DFT results

| Formula | Symmetry | Case | Theory | Result |
|---|---|---|---|---|
| Sc5Te3 | P-31m | Lu substituting for Sc (5-fold site), 1 in 30 | r2SCAN | lattice constant a 8.519 Å; cell parameter along the c axis 5.792 Å; ⟨d⟩ from the doped site to its 5 NNs 3.056 Å; relative variation of the volume per atom 0.292 % |
| rocksaline MoMgN$_{2}$ | - | Se$_\text{N}$, substitution level 1/16 | r2SCAN | lattice constant a 2.955 Å; cell parameter along the c axis 10.78 Å; ⟨d⟩ from the doped site to its 6 NNs 2.373 Å; relative variation of the volume per atom 5.606 % |
| SnInNi$_{2}$ | Pmm2, no. 25 | - | r2SCAN | lattice constant a 4.369 Å; lattice constant b 5.192 Å; cell parameter along the c axis 8.985 Å |
| ordered Hf$_{0.375}$Ti$_{0.625}$N | R$\bar{3}$m, no. 166 | - | r2SCAN | lattice constant a 3.079 Å; cell parameter along the c axis 60.20 Å |
| ordered AgInS$_{0.5}$Se$_{1.5}$ | C2, no. 5 | Cd$_\text{In}$, substitution level 1/8 | r2SCAN | lattice constant a 13.23 Å; lattice constant b 6.086 Å; cell parameter along the c axis 6.015 Å; ⟨d⟩ from the doped site to its 4 NNs 2.614 Å; relative variation of the volume per atom -0.270 % |
| ordered Zr$_{0.5}$Ti$_{0.5}$PdCuIn | P$\bar{4}$m2, no. 115 | Hf$_\text{Zr}$, substitution level 1/4 | r2SCAN | lattice constant a 4.513 Å; cell parameter along the c axis 6.435 Å; ⟨d⟩ from the doped site to its 14 NNs 2.971 Å; relative variation of the volume per atom -0.213 % |
| Cu$_{3}$Ag$_{17}$ | P1, no. 1 | Cd$_\text{Ag}$ (site 13 of 17), substitution level 1/34 | r2SCAN | lattice constant a 6.420 Å; lattice constant b 7.561 Å; cell parameter along the c axis 7.554 Å; ⟨d⟩ from the doped site to its 12 NNs 2.887 Å; relative variation of the volume per atom 0.369 % |
| Ti$_{3}$Si | Cmcm, no. 63 | Ga$_\text{Si}$, substitution level 1/8 | r2SCAN | lattice constant a 5.743 Å; lattice constant b 9.592 Å; cell parameter along the c axis 4.513 Å; ⟨d⟩ from the doped site to its 12 NNs 2.811 Å; relative variation of the volume per atom 0.562 % |
| Rb2PdO2 | Cmc21, no. 36 | K on the Rb site (4-fold site), 1-in-12 replacement | HSE06 | lattice constant a 3.177 Å; lattice constant b 11.40 Å; cell parameter along the c axis 10.10 Å; ⟨d⟩ from the doped site to its 4 NNs 2.720 Å; relative variation of the volume per atom -0.850 % |
| L12 SnPt$_{3}$ | Pm$\bar{3}$m, no. 221 | Ge$_\text{Sn}$, substitution level 1/8 | r2SCAN | lattice constant a 4.014 Å; ⟨d⟩ from the doped site to its 12 NNs 2.810 Å; relative variation of the volume per atom -0.809 % |
| Au$_{2}$Cs$_{3}$I | C2/c, no. 15 | - | HSE06 | lattice constant a 9.307 Å; lattice constant b 16.14 Å; cell parameter along the c axis 9.300 Å; D$_{calc}$ 4.637 g/cm^3; ⟨d$_{NN}$⟩ 3.755 Å; interaxial angle β in the conventional cell 109.4 degrees |
| AgY$_{4}$SeS$_{2}$ | P2/m, no. 10 | Cl$_\text{S}$ (site 2 of 2), substitution level 1/8 | r2SCAN | lattice constant a 6.995 Å; lattice constant b 3.960 Å; cell parameter along the c axis 7.062 Å; ⟨d⟩ from the doped site to its 6 NNs 2.920 Å; relative variation of the volume per atom 0.723 % |
| VAgSrO$_{4}$ | P2$_{1}$/m, no. 11 | Mg$_\text{Ag}$, substitution level 1/4 | PBEsol | lattice constant a 5.617 Å; lattice constant b 6.072 Å; cell parameter along the c axis 6.697 Å; ⟨d⟩ from the doped site to its 4 NNs 2.029 Å; relative variation of the volume per atom -1.473 % |
| HfSc$_{2}$Ca$_{3}$As$_{6}$ | C2/m, no. 12 | - | r2SCAN | lattice constant a 6.882 Å; lattice constant b 11.92 Å; cell parameter along the c axis 7.148 Å |
| Cu$_{3}$Pt | Pm$\bar{3}$m, no. 221 | Na$_\text{Pt}$, substitution level 1/8 | r2SCAN | lattice constant a 3.697 Å; ⟨d⟩ from the doped site to its 12 NNs 2.650 Å; relative variation of the volume per atom 0.837 % |
| orthorhombic CuSrO$_{2}$ | - | Y$_\text{Sr}$, substitution level 1/8 | r2SCAN | lattice constant a 3.549 Å; lattice constant b 16.04 Å; cell parameter along the c axis 3.942 Å; ⟨d⟩ from the doped site to its 7 NNs 2.411 Å; relative variation of the volume per atom -1.550 % |